{"formula": "cleavage of hydrogen from surface-bound CH3CHCH, with CH2CHCH and H both staying adsorbed, on tetragonal WSi2(112) terminated by silicon", "xc": "rev-vdW-DF2", "TS C···H distance (bond cleavage) [angstrom]": 1.54, "rigid-slab imaginary frequency at the first-order saddle point, given as a positive number [cm-1]": 809, "net charge on the adsorbate at the saddle point (Bader partitioning) [e]": -1.16, "ΔE_ZPE‡ for the forward reaction [eV]": -0.15}